First-principles data

Task: estimate the transition-state theory on rev-vdW-DF2 on r2SCAN+rVV10 geometries result for one Cl2 molecule in non-crystalline GeS₂ (remark: not checked against measurements; a learned potential made the glass; for the intact gas, which may also react with the glass; uncertain by an order of magnitude or more; a real film may be far more permeable; in some cells the gas reacts beyond the saddle, or the barrier is only a lower bound for its path, or one of the path's saddles is unconfirmed, so the barrier may be too low).
Answer: log10 of the permeability coefficient in mol/(m·s·Pa) at infinite dilution and 200 °C, median over 5 simulation cells -22.1 and log10 of the permeability coefficient in mol/(m·s·Pa) at infinite dilution and 400 °C, median over 5 simulation cells -20.2

Task: estimate the transition-state theory on PBE0-D3(BJ) on r2SCAN+rVV10 geometries result for one H2 molecule in amorphous La2Si2O7 (remark: not checked against measurements; a learned potential made the glass; uncertain by an order of magnitude or more; a real film may be far more permeable; in some cells a lower path may be missing, or the barrier is only a lower bound for its path, or a structure isn't fully relaxed, or the top is approximate, as no saddle converged).
Answer: log10 of the permeability coefficient in mol/(m·s·Pa) at infinite dilution and 25 °C, median over 5 simulation cells -30.1, log10 of the permeability coefficient in mol/(m·s·Pa) at infinite dilution and 200 °C, median over 5 simulation cells -24.0, log10 of the permeability coefficient in mol/(m·s·Pa) at infinite dilution and 400 °C, median over 5 simulation cells -20.9 and log10 of the permeability coefficient in mol/(m·s·Pa) at infinite dilution and 900 °C, median over 5 simulation cells -17.8